DFT results

Task: estimate the transition-state theory on r2SCAN+rVV10 (no better than guessing on published processes) result for the initial uptake of tetrakis(tert-butoxo)hafnium after the inhibitor trimethoxy(propyl)silane (100 Pa; a layer with a one-molecule gap in each cell wherever it stays) on pristine W(110) compared with an amorphous Si3N4 surface carrying 4.3 NH2 and 4.3 NH groups per nm² (precursor at 10 Pa) (remark: this method missed its lab check on sticking probabilities; first steps on ideal surfaces, not a film's selectivity; one patch of a glass that a learned potential made; the slab has a lower form; this approach missed its lab check on selectivity).
Answer: base-10 logarithm of the uptake rate on W(110) relative to Si3N4 at 150 °C -2.3